Simulation summary

We ran ωB97M-V/C-PCM//B3LYP-D4 on the aqueous oxidation of the Si-Si bond of Si(OH)F-Si on an edge of a ten-atom cage cut from silicon and capped with H, as on a (100) face (a cluster model of silicon) by peracetic acid (explicit solvation by 3 extra waters, 1 molar etchant, oxidation in more than one elementary step) (remark: this method missed its lab check) and found that its G_rel of the reactant complex (RC) at 25 °C, with the infinitely separated reactants set to zero is 22.0 kJ/mol, its Gibbs free energy of the first transition state (Si-O bond formation and H transfer) relative to the separated reactants at 25 °C is 50.3 kJ/mol, its ΔGIM relative to the sum of the isolated reactants (adduct intermediate, T = 25 °C) is 54.0 kJ/mol, its Gibbs energy at 25 °C of the second activated complex (formation of Si–O, scission of Si–Si and O–O, transfer of hydrogen) taking the separated reactants as zero is 88.3 kJ/mol and its product-complex free energy at 25 °C, referenced to the free reactants is -504.4 kJ/mol.